the reaction Mo((CH3)3CN)* + O* → Mo(CH3C(CH2)(CH3)N)* + OH* on Mo(111) was studied in optB88-vdW//rev-vdW-DF2 (remark: the same calculation in rev-vdW-DF2 missed its lab check), where its E_act vs. separately adsorbed reactants equals 1.13 eV.
the elementary step SiH4(ads) + Br(ads) → SiH3(ads) + HBr(ads) on the Si-terminated (10-12) surface of TaSi2 was studied in RPBE//rev-vdW-DF2 (remark: only an estimate, as no saddle converged), where its E_act vs. separately adsorbed reactants equals 1.53 eV.
Within RPBE//rev-vdW-DF2, the reaction CH2CHCHCH* + O* → CHCHCHCH* + OH* on Ru(0001) is found to have an E_act vs. separately adsorbed reactants of 1.66 eV.
Within optB88-vdW//rev-vdW-DF2, the reaction AlH2* + CuI* → AlH2I* + Cu* on Al-terminated θ-CuAl2(001) (remark: the same calculation in rev-vdW-DF2 missed its lab check; the surface itself rearranges) is found to have an E_act vs. separately adsorbed reactants of 0.46 eV.
Within RPBE//rev-vdW-DF2, the elementary step *Al(CH3)3Cl + *Rh(CO)2 → *Al(CH3)2Cl + *Rh(CH3)(CO)2 on the Rh(111) surface (remark: a pose with a barely broken bond is lower; the barrier may be too low, as DFT didn't follow the whole path; only an estimate, as no saddle converged) is found to have an E_act vs. separately adsorbed reactants of 0.32 eV.
Within RPBE//rev-vdW-DF2, H transfer from adsorbed N2H4 to adsorbed acac, giving Hacac* + NH2NH*, on Ir(111) (Hacac: acetylacetone (enol), acac: acetylacetonate) is found to have an E_act vs. separately adsorbed reactants of 0.39 eV.
Within optB88-vdW//rev-vdW-DF2, MoCl4* + SiCl3* -> MoCl3* + SiCl4* on Si-terminated tetragonal MoSi2 (112) (remark: the same calculation in rev-vdW-DF2 missed its lab check; the surface itself rearranges; only an estimate, as no saddle converged) is found to have an E_act vs. separately adsorbed reactants of 1.18 eV.
the reaction CoCp(CO)2* + H* → Co(CO)2* + CpH* on Co/Si-terminated CoSi(100) was studied in r2SCAN+rVV10//rev-vdW-DF2 (remark: the same calculation in rev-vdW-DF2 missed its lab check; the energy of spin polarization is rev-vdW-DF2's; only an estimate, as no saddle converged; the slab's lower magnetic state isn't used), where its E_act vs. separately adsorbed reactants equals 1.33 eV.